Calculated properties

CaSr3BaTe5 (No. 8); HSE06; computed band gap 2.25 eV